DFT results

* amorphous Al2O3 with 7.2 OH per nm², butanoic acid adsorbed, 1.11 nm² cell: ωB97M-V//r2SCAN+rVV10 (remark: not checked against measurements; one patch of a glass that a learned potential made; the slab has a lower form) adsorption energy for molecular (undissociated) adsorption, negative if favorable -1.49 eV